formula & space group & case & theory & remark & result \\
\hline
Nb2AlC MAX phase & P63/mmc & +3.6% uniaxial strain along [11-20] & PET-MAD-S 1.6 (machine-learned potential) & - & strain-induced change in total energy 13.65 meV per atom; tension-positive uniaxial stress 8.060 GPa \\
Cd₇BeS₆Se₂ & P3m1 & biaxial ε_∥ = -1%, (112̄0) plane & MACE-MPA-0 (machine-learned potential) & - & strain-induced change in total energy 1.146 meV per atom; direction-averaged in-plane stress σ_ip (positive for tension) -0.703 GPa \\
PdNiSn4 & P4/mmm & +1.5% uniaxial strain along [001] & SevenNet-l3i5 (machine-learned potential) & - & strain-induced change in total energy 0.968 meV per atom; tension-positive uniaxial stress 0.930 GPa \\
Cs₂UO₄ (cesium uranate) & I4/mmm & biaxial ε_∥ = +1.5%, (001) plane & optB88-vdW & - & strain-induced change in total energy 4.007 meV per atom; direction-averaged in-plane stress σ_ip (positive for tension) 2.159 GPa \\
BaOsGeO₆ & P312 & [11̄00], [112̄0] shear strain component = +1.2% & MS-B86bl & - & strain-induced change in total energy 0.373 meV per atom; stress in shear 0.638 GPa \\
CuAl2-type AgIn₂ & - & +1.5% [110] uniaxial strain & r2SCAN & doubtful: the k-mesh, or the interpolation on it, may be too coarse & strain-induced change in total energy 0.096 meV per atom; tension-positive uniaxial stress 0.220 GPa \\
ferruccite (sodium tetrafluoroborate) & Cmcm & under uniaxial strain of +2.4% in the [001] direction, other dimensions fixed & PBEsol & - & strain-induced change in total energy 0.483 meV per atom; tension-positive uniaxial stress 1.301 GPa \\
Hf₃ZrNi₄Ga₂Sb₂ & C2 & -2.4% [001] uniaxial strain & PBEsol & - & strain-induced change in total energy 7.473 meV per atom; tension-positive uniaxial stress -5.752 GPa \\
Cd₅SSeTe₃ & R3m & biaxial ε_∥ = +4.5%, (0001) plane & r2SCAN & - & strain-induced change in total energy 27.98 meV per atom; direction-averaged in-plane stress σ_ip (positive for tension) 3.120 GPa \\
SnSiO₄ & P312 & biaxial ε_∥ = +3%, (0001) plane & PBEsol & - & strain-induced change in total energy 15.06 meV per atom; direction-averaged in-plane stress σ_ip (positive for tension) 4.171 GPa \\
FeCoPd₄Ni₅ & Cm & biaxial ε_∥ = -3%, (001) plane & EAM (force field) & - & strain-induced change in total energy 15.31 meV per atom; direction-averaged in-plane stress σ_ip (positive for tension) -6.658 GPa \\
ZrIr₂SiGe & I4mm & -1.5% [001] uniaxial strain & PET-MAD-S 1.6 (machine-learned potential) & - & strain-induced change in total energy 3.691 meV per atom; tension-positive uniaxial stress -4.808 GPa \\
YLuN₂ & P3̄m1 & biaxial ε_∥ = +2.4%, (0001) plane & PET-MAD-S 1.6 (machine-learned potential) & - & strain-induced change in total energy 17.74 meV per atom; direction-averaged in-plane stress σ_ip (positive for tension) 8.206 GPa \\
La₂Pt₂SiGe₃ & Amm2 & -3% [001] uniaxial strain & PET-OMat-S (machine-learned potential) & - & strain-induced change in total energy 5.630 meV per atom; tension-positive uniaxial stress -2.905 GPa \\
La₃In₄Ge₂ & C2/m & biaxial ε_∥ = +1.5%, (001) plane & PET-OMAD-S (machine-learned potential) & - & strain-induced change in total energy 4.828 meV per atom; direction-averaged in-plane stress σ_ip (positive for tension) 1.801 GPa \\
Cd₃HgSe₄ & Pm & biaxial ε_∥ = -1.2%, (100) plane & PBEsol & - & strain-induced change in total energy 2.327 meV per atom; direction-averaged in-plane stress σ_ip (positive for tension) -1.028 GPa \\
Nb2CSe2 & R-3m & -1% biaxial strain in the (0001) plane & r²SCAN+D3(BJ) & - & strain-induced change in total energy 3.314 meV per atom; direction-averaged in-plane stress σ_ip (positive for tension) -3.033 GPa \\
Hf3VCo4 & P4/mmm & -2% biaxial strain in the (001) plane & r2SCAN & doubtful & strain-induced change in total energy 10.77 meV per atom; direction-averaged in-plane stress σ_ip (positive for tension) -5.943 GPa \\
Pb₄SnSe₂Te₃ & Imm2 & biaxial ε_∥ = +3%, (010) plane & PET-OMat-S (machine-learned potential) & - & strain-induced change in total energy 11.69 meV per atom; direction-averaged in-plane stress σ_ip (positive for tension) 1.689 GPa \\
ZrSe₃ (zirconium triselenide) & - & ultrathin sheet, strained +1.2% along both in-plane axes & LDA & - & strain-induced change in total energy 1.837 meV per atom; average in-plane stress σ_2D (+ tensile, − compressive) 1.351 N/m \\
β-UCdO₄ & - & +0.8% [001] uniaxial strain & SCAN & - & strain-induced change in total energy 1.187 meV per atom; tension-positive uniaxial stress 2.098 GPa \\
Nb₆FeBi₂ & P6̄2m & biaxial ε_∥ = -1.5%, (112̄0) plane & MACE-MPA-0 (machine-learned potential) & - & strain-induced change in total energy 4.881 meV per atom; direction-averaged in-plane stress σ_ip (positive for tension) -2.751 GPa \\
AlBN2 & P-4m2 & +1.5% biaxial strain in the (110) plane & PET-OMat-S (machine-learned potential) & - & strain-induced change in total energy 5.365 meV per atom; direction-averaged in-plane stress σ_ip (positive for tension) 6.895 GPa \\
Ga₅AsSb₄ & I4̄ & biaxial ε_∥ = -0.75%, (110) plane & MACE-MPA-0 (machine-learned potential) & - & strain-induced change in total energy 0.851 meV per atom; direction-averaged in-plane stress σ_ip (positive for tension) -0.643 GPa \\
CaNaAuGeS₄ & C2 & biaxial ε_∥ = -3%, (010) plane & MACE-MPA-0 (machine-learned potential) & - & strain-induced change in total energy 9.524 meV per atom; direction-averaged in-plane stress σ_ip (positive for tension) -2.183 GPa \\
CoGaGe & Pnma & -2.25% biaxial (001) strain at constant perpendicular cell length & MACE-MPA-0 (machine-learned potential) & - & strain-induced change in total energy 13.14 meV per atom; direction-averaged in-plane stress σ_ip (positive for tension) -6.806 GPa \\
Y₂CoPdC & P4/mmm & +2% biaxial (001) strain at constant perpendicular cell length & SevenNet-0 (machine-learned potential) & - & strain-induced change in total energy 10.65 meV per atom; direction-averaged in-plane stress σ_ip (positive for tension) 4.593 GPa \\
Ti₄NbCo₅ & P4/mmm & biaxial ε_∥ = -1.6%, (100) plane & SevenNet-0 (machine-learned potential) & - & strain-induced change in total energy 0.889 meV per atom; direction-averaged in-plane stress σ_ip (positive for tension) -0.656 GPa \\
TiSiGe & Fdd2 & +1% uniaxial strain along [100] & PBEsol & doubtful & strain-induced change in total energy 0.859 meV per atom \\
V₈Ta & I4/mmm & +1.5% biaxial (001) strain at constant perpendicular cell length & MACE-MPA-0 (machine-learned potential) & - & strain-induced change in total energy 7.140 meV per atom; direction-averaged in-plane stress σ_ip (positive for tension) 5.299 GPa \\
cubic SrSnO3 & Pm-3m & -1.5% biaxial strain in the (111) plane & r2SCAN & - & strain-induced change in total energy 6.569 meV per atom; direction-averaged in-plane stress σ_ip (positive for tension) -4.982 GPa \\
Ti₃VCrN₅ & R3m & biaxial ε_∥ = -1%, (0001) plane & HSE06 & doubtful & strain-induced change in total energy 3.583 meV per atom; direction-averaged in-plane stress σ_ip (positive for tension) -6.408 GPa \\